formula, symmetry, system, theory, volume per atom [A^3/atom]
In2PAs, R3m, +1% uniaxial strain along [11-20], DFT-PBEsol, 26.9